{"compound": "In3Rb2", "space_group": "I4/mmm", "method": "r2SCAN+SOC", "VB spin splitting [meV]": 0.00, "linear-in-k valence-band spin-splitting parameter [eV Å]": 0.00, "spin-splitting energy ΔE (CB) [meV]": 0.00, "coefficient α of the linear-in-k spin splitting in the conduction band [eV Å]": 0.00}
{"compound": "MnZnPr2O6", "space_group": "C2/m", "method": "DFT-HSE06", "remark": "4f levels left out", "calculated electronic band gap [eV]": 3.47}